Q: What does r²SCAN+rVV10 give for Ge2Br3F [C2/m]?
A: The energy offset between the first and second valence bands is 0.00 eV.